PBEsol gives otavite (cadmium carbonate) in R-3c, rhombohedral (P = 3 GPa) a change in volume of -2.912 %.

PBEsol predicts that hcp cadmium (P = 4 GPa) has a change in volume of -5.379 %.

PBEsol gives hcp Sc in P63/mmc (at 2 GPa) a change in volume of -3.248 %.

PBEsol predicts that Ti2CS in P63/mmc, hexagonal (P = 10 GPa) has a change in volume of -4.529 %.

PBEsol predicts that shandite-type Ni3Sn2S2 in R-3m, rhombohedral (P = 5 GPa) has a change in volume of -4.906 %.

PBEsol predicts that akimotoite (MgSiO3) in R-3 (at 9 GPa) has a change in volume of -4.022 %.

r2SCAN predicts that YGa2 in P6/mmm, hexagonal (P = 1 GPa) has a change in volume of -1.212 %.

PBEsol gives palladinite (palladium oxide) (P = 10 GPa) a change in volume of -4.985 %.

PBEsol predicts that ordered Sc0.5Ga0.5N in R-3m, rhombohedral (P = 8 GPa) has a change in volume of -3.335 %.

r2SCAN predicts that cristobalite-type boron arsenate (P = 6 GPa) has a change in volume of -9.007 %.

PBE+D3(BJ) predicts that 2H-tin disulfide (P = 0.5 GPa) has a change in volume of -1.646 %.

PBEsol gives rhombohedral yttrium oxyfluoride (P = 2.5 GPa) a change in volume of -1.618 %.